Crystal	Space group	Theory	Bulk modulus B_0 [GPa]
MoO (molybdenum oxide)	P4₂/mmc	r2SCAN+U	118
Sr3Fe2TeO9	P-3m1	r2SCAN+U	151
NiSeS	P3m1	r2SCAN+rVV10	63
MgV₃O₇ (magnesium vanadium oxide)	Cm	r2SCAN+U	88
LiCo₃Ni₄Si₁₄ (lithium cobalt nickel silicide)	C2/m	DFT (r2SCAN)	175
Mg₃VO₄ (magnesium vanadium oxide)	Pm3̄m	r2SCAN+U	172
intermetallic MoIr	P6̄m2	DFT (r2SCAN)	329
ScCoC2	P4/nmm	DFT (r2SCAN)	216
Ir₃In₃Ge₄ (iridium indium germanide)	Im3̄m	DFT (r2SCAN)	129
Ti₃Ir₂ZnC (titanium iridium zinc carbide)	Fd3̄m	DFT (PBEsol)	229
Nd₄Zn₁₂PbSnGe₄	Pm	DFT (r2SCAN)	78
Cu4GeO4	I41/a	r2SCAN+U	43
intermetallic ZrNb₇	Im3̄m	DFT (r2SCAN)	160
ScInTeSe	R3m	DFT (r2SCAN)	38
MgZnSi₂P₄	P222₁	r2SCAN+rVV10	87
Mo₂O₅F₂	Cm	r2SCAN+rVV10	60
AgHg₂GaS₄ (silver mercury gallium sulfide)	I4̄2m	DFT (r2SCAN)	63
intermetallic La₃Ag	Pm3̄m	r2SCAN+rVV10	40
MoC (molybdenum carbide)	I4₁md	DFT (r2SCAN)	368
ZnIn₂Ga₂As₄Te	P1	r2SCAN+rVV10	62
FeTaO₄ (iron tantalum oxide)	I4₁md	r2SCAN+U	222
Si₄ON₄	Pmc2₁	DFT (r2SCAN)	186
Sm3NbO7	P21/c	DFT (r2SCAN)	110
LuCuZnAs2	P2/m	DFT (r2SCAN)	91